Crystal  Space group  Case  Functional  Isotropic hyperfine parameter a for ¹¹B [MHz]  Axial part b of the boron-11 hyperfine tensor (where A∥ = a + 2b) [MHz]  Nuclear quadrupole coupling constant of ¹¹B [MHz]  N↑ − N↓ in the atom's Voronoi cell [electrons]
BN  F-43m  Ni on B's site, charge +1, spin 1, about Cs symmetry, nucleus: B with 4 N at 1.55 to 1.57 Å, 2.58 Å from the atom with the most spin  DD-PBE0 on HSE06 geometries  -3.19  1.12  -0.32  -0.003